CoNi3Cu4 (P-4m2), neutral Ni vacancy (next to 2 Co, 8 Cu and 2 Ni), 32-atom cell by r²SCAN -> average outward movement of the atoms coordinating the defect site -0.018 Å, largest host-atom relaxation distance 0.050 Å
V5B6 (Cmmm), Mn substituting for V (site 2 of 3), 1 in 20 by r²SCAN -> substitution energy E_sub 1.26 eV
tetragonal BiMgRb (P4/nmm) by HSE06 -> unit-cell parameter a 4.970 Å, c-axis length 8.764 Å, mass density 4.890 g/cm³, average nearest-neighbor distance 3.259 Å, average bond length from Bi to its 4 closest atoms 3.004 Å
monoclinic Y6BS5 (C2/m) by HISS -> calculated band-gap energy 0.00 eV
hexagonal Sn3TiSr (P6_3/mmc), (11-20) surface plane, t_film = 13.8 Å by vdW-DF-cx -> calculated band-gap energy 0.00 eV
rhombohedral MgCaSbI (R-3m) by r²SCAN+D3(BJ)-ATM+SOC -> average volume per atom 33.1 A^3/atom
orthorhombic V2P (Pnma) by LDA -> mean density of states in a window of roughly ±0.4 eV centred on EF 0.843 states/eV per atom
rhombohedral Al4CdSb4S (R3m), (11-20) surface plane, t_film = 4.3 Å by WC -> conduction band minimum below the vacuum level 3.47 eV
cubic Sn2La6NO (Fm-3m), substitutional carbon impurity at the nitrogen site, 1 of 4 replaced by mBEEF (remark: doubtful: it includes the strain energy of another functional's geometry) -> substitution energy E_sub 2.39 eV
tetragonal CuPtW (P4/nmm), (100) surface plane, t_film = 5.5 Å by LDA (remark: doubtful: it includes the strain energy of another functional's geometry) -> surface energy 2.73 J/m2
SiC (P3m1), Rh substituting for Si (site 5 of 5), 1 in 20 by TM (remark: doubtful: it includes the strain energy of another functional's geometry) -> substitution energy E_sub 4.37 eV
hexagonal Al3Ir (P6_3/mmc), substitutional arsenic impurity at the iridium site, 12.5% As substitution by r²SCAN -> mean density of states in a window of roughly ±0.4 eV centred on EF 0.203 states/eV per atom
β-GaN, substitutional vanadium impurity at the gallium site, 1 of 16 replaced by TASK -> total magnetization of the cell 2 μ_B, largest local spin magnetic moment μ_spin 1.966 μ_B
orthorhombic Bi2Sn2Ca (Cmcm) by r²SCAN+D3(BJ) -> mean density of states in a window of roughly ±0.4 eV centred on EF 0.376 states/eV per atom
SiS2 (Pna21), (110) surface, 13.9 Å film by r²SCAN -> calculated band-gap energy 1.40 eV
tetragonal Zn2CdMg2S5 (I-4m2), (100) surface plane, t_film = 5.9 Å by GGA-PBEsol -> surface energy 0.58 J/m2